## Sr₂GaGe (Amm2)
SCAN results
average DOS within approximately ±0.2 eV of the Fermi level: 0.347 states/eV per atom
⟨v_F⟩: 3.753 10⁵ m/s

## Au₂HgPbTe₄ (I-42m)
OFR2 results
average DOS within approximately ±0.2 eV of the Fermi level: 0.367 states/eV per atom

## 3R-niobium(IV) sulfide
HSE06+D3(BJ) results
average DOS within approximately ±0.2 eV of the Fermi level: 0.698 states/eV per atom
⟨v_F⟩: 3.003 10⁵ m/s

## copper germanium telluride (Imm2), (010)-plane biaxial strain: +1%
DFT (LDA) results
average DOS within approximately ±0.2 eV of the Fermi level: 0.198 states/eV per atom

## SrAgI5Br (P1)
MS-PBEl results
remark: doubtful: the average over energy may be far from the value at the Fermi level itself, and can even change the other way
average DOS within approximately ±0.2 eV of the Fermi level: 0.538 states/eV per atom

## hexagonal FeGe (P6/mmm), -3% biaxial strain in the (10-10) plane
DFT (PBEsol) results
average DOS within approximately ±0.2 eV of the Fermi level: 0.896 states/eV per atom
spin polarization ratio near the Fermi energy: -66.07 %
largest local spin magnetic moment μ_spin: 1.334 Bohr magnetons
strain-induced change in total energy: 21.45 meV atom⁻¹
average in-plane stress (σ_xx + σ_yy)/2 (tensile > 0): -8.360 GPa
measured: unstrained FeGe (hexagonal, P6/mmm): ordered moment 1.67 μB (for Fe, 4.2 K)

## NiAs-type scandium monotelluride, (11-20)-plane biaxial strain: -2%
HISS results
average DOS within approximately ±0.2 eV of the Fermi level: 0.438 states/eV per atom
strain-induced change in total energy: 8.181 meV atom⁻¹
average in-plane stress (σ_xx + σ_yy)/2 (tensile > 0): -2.648 GPa

## CoPd₃ (P4/mmm), (001)-plane biaxial strain: +2%
DFT (LDA) results
average DOS within approximately ±0.2 eV of the Fermi level: 1.125 states/eV per atom
⟨v_F⟩: 3.213 10⁵ m/s
spin polarization ratio near the Fermi energy: -47.08 %
largest local spin magnetic moment μ_spin: 1.951 Bohr magnetons
average in-plane stress (σ_xx + σ_yy)/2 (tensile > 0): 4.111 GPa
measured: unstrained CoPd3 (phase not stated): ordered moment 2 μB (for Co, neutron diffraction)